First-principles data

formula & space group & system & functional & remark & E$_{strained}$ − E$_{unstrained}$ [meV atom⁻¹] & mean in-plane stress (negative in compression) [GPa] \\
\hline
Zr$_{2}$Al & #140 & +1% biaxial strain parallel to (001) & EAM (force field) & doubtful: it relaxed to a cell whose proportions differ from the given one's by over 8% & 1.163 & 0.868 \\